Computed values

With HSE06, we obtain for a Ge atom occupying a Zr lattice site (Ge_Zr) in baddeleyite (ZrO₂) (charge +1, spin 1/2, about C1 symmetry, nucleus: Zr with 7 O at 2.02 to 2.29 Å, 2.14 Å from the atom with the most spin) (remark: the isotropic part lacks core polarization) an axial ⁹¹Zr hyperfine coupling b (A∥ = a + 2b) of -0.55 MHz.